At the r2SCAN meta-GGA level, the Na-Cd-Sn compound Na6CdSn2 in C2/m (under an applied pressure of 6 GPa) shows a cell volume per atom of 23 Å^3/atom.
At the PET-OMAD-S (machine-learned potential) level, the Ru-Pt-Cu-Al compound RuPtCu2Al2 in Fmm2 shows a cell volume per atom of 14 Å^3/atom.
At the r2SCAN meta-GGA level, the Pt-Ag-Cu compound PtAg3Cu4 in Pmm2 shows a cell volume per atom of 14 Å^3/atom.
At the HSE06 hybrid DFT level, Ca2Pb3O8 (calcium lead oxide) in C2/m shows a cell volume per atom of 15 Å^3/atom.
At the HSE06+D3(BJ) level, C6H2F4O2 in P2_1/c shows a cell volume per atom of 11 Å^3/atom.
At the r2SCAN meta-GGA level, the Nb-Mn-Mg compound Nb6MnMg in Pm-3 ([111] axis strained uniaxially by -1.6%) shows a cell volume per atom of 17 Å^3/atom.
According to DFT (PBEsol), LaCl3 in P63/mmc has a cell volume per atom of 23 Å^3/atom.
According to EAM (force field), the Fe-Pt-Al compound Fe3Pt12Al in P4/mmm (+0.75% biaxial strain parallel to (001)) has a cell volume per atom of 14 Å^3/atom.